Simulation summary

crystal & symmetry & system & functional & remark & result \\
\hline
CoSi2 & Fm-3m & randomly placed B atoms on Si sites, 12.1 per 100 lattice sites, or 18% of the Si sites & DFT (PBEsol) & many defects may have changed form on relaxing & shortest distance from B to the nearest B 1.87 Å; shortest distance from B to the nearest Co 1.89 Å; shortest distance from B to the nearest Si 2.08 Å; shortest distance from Co to the nearest Co 2.49 Å; shortest distance from Co to the nearest Si 2.13 Å; shortest distance from Si to the nearest Si 2.33 Å \\
molybdenum & #229 & randomly located boron interstitial defects (B_i), 12.0 defects per 100 lattice sites & DFT (PBEsol) & - & shortest distance from B to the nearest B 1.75 Å; shortest distance from B to the nearest Mo 1.99 Å; shortest distance from Mo to the nearest Mo 2.39 Å \\
hafnium mononitride & #225 & B randomly substituted for N, defect-to-lattice-site ratio 12.0:100, corresponding to 24% of the nitrogen positions & DFT (PBEsol) & - & shortest distance from B to the nearest B 3.21 Å; shortest distance from B to the nearest N 3.16 Å; shortest distance from B to the nearest Hf 2.24 Å; shortest distance from N to the nearest N 3.09 Å; shortest distance from N to the nearest Hf 2.21 Å; shortest distance from Hf to the nearest Hf 3.16 Å \\
Al & Fm-3m & randomly placed interstitial B atoms, 12.0 per 100 lattice sites & DFT (PBEsol) & - & shortest distance from B to the nearest B 3.08 Å; shortest distance from B to the nearest Al 2.04 Å; shortest distance from Al to the nearest Al 2.61 Å \\